| Crystal | System | Method | Remark | Result |
|---|---|---|---|---|
| nitrogen substituting for oxygen in amorphous indium gallium zinc oxide (In:Ga:Zn = 1:2:1) | original O coordination: 1 Ga at 1.88 Å, 2 Zn at 2.03 and 2.12 Å, 1 In at 2.32 Å, electron chemical potential at the CBM, referred to half a molecule each of N$_{2}$ and O$_{2}$ | HSE06 | a learned potential made the glass; not checked against measurements, and a related check on crystals missed; a single hole may be bound too weakly; one site in one model | energy of formation for charge state 0 4.81 eV |
| ZnF adsorbed on Mo(110) | - | rev-vdW-DF2 | this method missed its lab check; some starts fell apart, so it may be short-lived | E$_{form}$ (ref. Zn(s), HF(g), H$_{2}$(g)) -1.35 eV |